DFT results

Crystal & Space group & Functional & Result \\
\hline
Au3Cu4 & No. 71 & r2SCAN meta-GGA & absorptive part ε_2 of the interband dielectric function averaged from 800 to 2500 nm 22 \\
MoGaAl & P-1 & r2SCAN meta-GGA & orbital-resolved DOS at E_F for Mo 4d (eV⁻¹ per Mo atom) 0.48; orbital-resolved DOS at E_F for Ga 4s (eV⁻¹ per Ga atom) 0.014; orbital-resolved DOS at E_F for Ga 4p (eV⁻¹ per Ga atom) 0.072; orbital-resolved DOS at E_F for Al 3p (eV⁻¹ per Al atom) 0.072 \\